DFT results

orthorhombic Y3RhPd2 (Cmmm) was studied in r2SCAN meta-GGA, where its bulk resistivity times mean free path along the axis where the product is largest equals 12.2 ×10⁻¹⁶ Ω m².
tetragonal Hf2CrPt (P4/mmm) was studied in r2SCAN meta-GGA, where its Hf local moment equals -0.15 μB and its Cr local moment equals 1.19 μB.
Within r2SCAN meta-GGA, orthorhombic Sn3O4 (Pbam) is found to have a cell volume per atom of 17 Å^3/atom.
orthorhombic Bi2NiRuO8 (Cmmm) was studied in r2SCAN+U shifted to the HSE06 gap, where its refractive index along the a axis at 589 nm equals 2.44, its b-axis refractive index at 589 nm equals 2.18 and its refractive index along the c axis at 589 nm equals 3.53.